DFT results

Q: What does r²SCAN+rVV10 shifted to the HSE06 gap give for Li$_2$PdBr$_6$ (space group P$\bar{3}$1m)?
A: The refractive index at long wavelengths is 2.39, the electronic permittivity is 5.73, the refractive index at 589 nm is 3.11, the birefringence at long wavelengths is 0.136, the birefringence at 589 nm is 0.382 and the onset of direct absorption at 1 per μm is 2.19 eV.

Q: What does r²SCAN shifted to the HSE06 gap give for NbCoRuSn (space group F$\bar{4}$3m)?
A: The refractive index at long wavelengths is 4.74, the electronic permittivity is 22.4, the refractive index at 589 nm is 6.38, the onset of direct absorption at 1 per μm is 1.59 eV, the theoretical onset above band gap is 0.98 eV and the onset of direct absorption at 10 per μm is 1.68 eV.

Task: estimate the r²SCAN+rVV10 shifted to the HSE06 gap result for In3AsP2 (space group Cc).
Answer: refractive index at long wavelengths 3.14, electronic permittivity 9.87, refractive index at 589 nm 3.53, birefringence at long wavelengths 0.002, birefringence at 589 nm 0.004 and onset of direct absorption at 1 per μm 1.12 eV

Task: estimate the r²SCAN+U shifted to the HSE06 gap result for LiTlCo2F8 (space group Cmmm).
Answer: refractive index at long wavelengths 1.61, electronic permittivity 2.59, refractive index at 589 nm 1.65, birefringence at long wavelengths 0.059, birefringence at 589 nm 0.072 and onset of direct absorption at 1 per μm 2.92 eV

Task: estimate the r²SCAN shifted to the HSE06 gap + spin-orbit coupling result for W3MoTe4Se4 (space group P3m1).
Answer: refractive index at long wavelengths 3.73, electronic permittivity 13.9, refractive index at 589 nm 4.23, birefringence at long wavelengths 0.784, birefringence at 589 nm 0.948 and onset of direct absorption at 1 per μm 1.30 eV

Q: What does r²SCAN shifted to the HSE06 gap give for Cu(O$_2$)(SeO$_3$) (space group P2$_1$/c)?
A: The refractive index at long wavelengths is 1.93, the electronic permittivity is 3.71, the refractive index at 589 nm is 2.01, the birefringence at long wavelengths is 0.183, the birefringence at 589 nm is 0.206 and the Abbe number is 14.

Q: What does r²SCAN+rVV10 shifted to the HSE06 gap give for HgZnSe$_2$ (space group Pnma)?
A: The refractive index at long wavelengths is 2.59, the electronic permittivity is 6.73, the refractive index at 589 nm is 2.89, the birefringence at long wavelengths is 0.335, the birefringence at 589 nm is 0.520 and the onset of direct absorption at 1 per μm is 1.25 eV.

Q: What does r²SCAN+rVV10 shifted to the HSE06 gap give for C$_{16}$H$_{10}$O$_5$ (space group Pc)?
A: The refractive index at long wavelengths is 1.78, the electronic permittivity is 3.18, the refractive index at 589 nm is 1.83, the birefringence at long wavelengths is 0.219, the birefringence at 589 nm is 0.246 and the Abbe number is 22.